(100)-oriented LaZnSi surface (space group I-4m2, No. 119), 4.2 Å thick by DFT (LDA) (remark: doubtful: it includes the strain energy of another functional's geometry) → surface energy σ 1.31 J m⁻²
U2SbN2 (space group I4/mmm), (100) surface, 7.6 Å film by PET-OMat-S (machine-learned potential) → surface energy σ 1.21 J m⁻²
(10-10)-oriented Ca$_3$Pd$_2$In$_3$Ge surface (space group P-62m, No. 189), 19.7 Å thick by r2SCAN+D3(BJ)-ATM → surface energy σ 1.03 J m⁻²
(001)-oriented Ta$_2$WMo$_8$ surface (space group C2/m, No. 12), 20.5 Å thick by EAM (force field) → surface energy σ 2.64 J m⁻²